Calculated properties

a free-standing (110) film of 8 cation layers cut from monoclinic (P21/c) HfO2, at -3% biaxial strain, bare by r2SCAN+rVV10 (remark: not checked against measurements; the k-mesh can miss a band edge) -> energy from the valence band maximum to the vacuum level (average of both surfaces) 5.92 eV, electron affinity E_vac − EC (avg. of both sides) 1.71 eV, computed band gap Eg (counting any surface states) 4.21 eV
a free-standing (100) film of 6 cation layers cut from antipolar orthorhombic (Pbca) ZrO2, indexed on a 10.1 × 5.3 × 5.1 Å cell, with 1 × (O replaced by 2 Cl) on each face per 27 Å² cell by r2SCAN+rVV10 (remark: the same calculation in HSE06 missed its lab check; the k-mesh can miss a band edge) -> ionization energy (IE) from the bulk VBM to the mean vacuum level of the two faces 9.03 eV